Calculated properties

Crystal & Symmetry & Theory & Remark & Result \\
\hline
GaAl4P4As & R3m & PBEsol+D3(BJ) & - & direction-averaged hole mass m_h (harmonic mean) 0.323 m₀ \\
KRbAl2S4 & Pm & LDA & doubtful & direction-averaged hole mass m_h (harmonic mean) 2.138 m₀ \\
In4AlPAs4 & R3m & r²SCAN & - & direction-averaged hole mass m_h (harmonic mean) 0.109 m₀ \\
Sr2CdI6 & C2/m & r²SCAN & - & direction-averaged hole mass m_h (harmonic mean) 0.776 m₀ \\
Sr4Ga6O12Te & I-43m & MGGAC & doubtful & direction-averaged hole mass m_h (harmonic mean) 7.033 m₀ \\
Ba2GaSbO6 & Fm-3m & r²SCAN+D3(BJ) & doubtful & direction-averaged hole mass m_h (harmonic mean) 1.031 m₀ \\
NaLi3Sr2Te4 & Cm & LDA & - & direction-averaged hole mass m_h (harmonic mean) 0.427 m₀ \\
Cs2Be2Br5Cl & Cm & MS2 & - & direction-averaged hole mass m_h (harmonic mean) 1.938 m₀ \\
Cs2CoS2F & P-3m1 & r²SCAN & doubtful & direction-averaged hole mass m_h (harmonic mean) 2.570 m₀ \\
FrPdH & Cmcm & r²SCAN+rVV10 & doubtful & direction-averaged hole mass m_h (harmonic mean) 1.428 m₀ \\
VPtGa & F-43m & r²SCAN & - & direction-averaged hole mass m_h (harmonic mean) 0.395 m₀; polycrystalline shear modulus in the Voigt-Reuss-Hill approximation 60.22 GPa; Hill Young's modulus E_H 162.1 GPa; c11 229.6 GPa; c12 148.3 GPa \\
Sr3PbO4 & Amm2 & r²SCAN & - & direction-averaged hole mass m_h (harmonic mean) 0.307 m₀ \\
calcium disulfide (CaS2) & I4/mcm & LDA & - & direction-averaged hole mass m_h (harmonic mean) 0.417 m₀; polycrystalline shear modulus in the Voigt-Reuss-Hill approximation 42.74 GPa; Hill Young's modulus E_H 106.2 GPa; c11 118.5 GPa; c12 73.36 GPa \\
In3Ga2Al2P7 & R3m & PBEsol & - & direction-averaged hole mass m_h (harmonic mean) 0.223 m₀; polycrystalline shear modulus in the Voigt-Reuss-Hill approximation 40.00 GPa; Hill Young's modulus E_H 102.1 GPa; c11 135.6 GPa; c12 48.56 GPa \\
Sc2TaNbO8 & P2 & HSE06 & doubtful & direction-averaged hole mass m_h (harmonic mean) 2.296 m₀ \\
InSb2O4Br & P4/mmm & r²SCAN+D4 & - & direction-averaged hole mass m_h (harmonic mean) 0.726 m₀ \\
RbHgBiBr6 & P312 & LDA & doubtful & direction-averaged hole mass m_h (harmonic mean) 3.281 m₀ \\
Ag2ZnSiSTe3 & Cm & r²SCAN & - & direction-averaged hole mass m_h (harmonic mean) 0.521 m₀; Γ-point frequency of the computational cell's topmost phonon branch 438.5 cm^-1 \\
Ag2Al2SeS3 & C2 & mTASK & doubtful & direction-averaged hole mass m_h (harmonic mean) 1.377 m₀ \\
SbTaO4 & I4_1/a & WC & - & direction-averaged hole mass m_h (harmonic mean) 1.061 m₀ \\
KLi2P & R-3m & r²SCAN & - & direction-averaged hole mass m_h (harmonic mean) 0.495 m₀ \\
LuScGe2O7 & C2 & r²SCAN & - & direction-averaged hole mass m_h (harmonic mean) 2.418 m₀ \\
Na2CoSnO4 & P2/m & HISS & doubtful & direction-averaged hole mass m_h (harmonic mean) 1.844 m₀ \\
Ag2MgGeSe2Te2 & C2 & r²SCAN+SOC & - & direction-averaged hole mass m_h (harmonic mean) 0.202 m₀ \\